First-principles data

Formula; Space group; Case; Method; Remark; Result
Mg7Sn; I4/mmm; (100)-oriented surface, 4.5 Å thick layer; r2SCAN; -; work function Φ 3.7 eV
TiNbAl2; I-4m2; Sn substituting for Al (site 1 of 2), 1 in 18; vdW-DF3-opt1; doubtful: it includes the strain energy of another functional's geometry; energy of substitution 0.3 eV
Sc3Rh4Zn; R-3m; substitutional Hf impurity at the Sc site (Hf_{Sc}) (14-fold site), 1/12 substitution; r²SCAN+D3(BJ)-ATM; -; energy of substitution -0.1 eV
In8GaSn6; R-3; -; PBEsol; -; V/N 26 Å3/atom